Calculated properties

HSE run on AgZn2GaSe4 (I-42m) finished: theoretical least direct gap = 1.77 eV, theoretical band gap with spin-orbit coupling = 1.68 eV, density = 5.37 g/cm³, energy above competing phases = 8 meV/atom
r2SCAN+rVV10 run on perovskite barium uranate(IV) (Pnma) finished: theoretical least direct gap = 0.58 eV
RPBE run on BaCu2Sb2 (I4/mmm), (116) surface finished: adsorption energy of whole H2O in RPBE = -0.47 eV
r2SCAN+rVV10 run on Al2Na7Sb5 (P21/m), (1 0 0) slab finished: surface energy = 0.44 J/m²
r²SCAN run on Ho2Co2SnC (Immm) (remark: 4f moments left out) finished: net moment = 0.00 μB per atom
r²SCAN run on GaFe2Y (Pmma) finished: shear modulus = 55 GPa, Young's modulus = 136 GPa
HSE06 with spin-orbit coupling run on Zn3InGaO6 (R3m) finished: theoretical band gap = 2.79 eV [measured: Zn3InGaO6 (amorphous): optical gap 2.95 eV (298 K, nominal target composition, film Zn content differs, Tauc plot)]
r²SCAN run on Zr3Mn4Ge4 (Immm) finished: volume = 16.7 Å³ per atom
r2SCAN+rVV10 run on Au2BaSiSe4 (C2221) finished: theoretical band gap = 1.12 eV
r2SCAN+rVV10 run on In4Cu3AgSe8 (P1) finished: density = 5.77 g/cm³, energy above competing phases = 3 meV/atom, cohesive energy = 3.51 eV/atom
r²SCAN run on InPdSc2 (Fm-3m), (1 1 1) slab finished: surface energy = 1.17 J/m²
HSE run on Ti3Sr2O8 (C2/m) finished: theoretical band gap = 4.50 eV
r²SCAN run on InHg3 (Pm-3m), (1 1 1) slab (remark: on (111), O next to In, H to Hg and In) finished: energy of H2O's fragments side by side in r2SCAN = 0.89 eV
HSE run on NaBC (P63/mmc) finished: theoretical least direct gap = 1.97 eV
GGA-PBEsol run on ZnPt6Sb (Fm-3m), (3 3 1) slab finished: surface energy = 1.70 J/m²
r2SCAN+rVV10 run on Y5Sb3 (P63/mcm) finished: theoretical band gap = 0.00 eV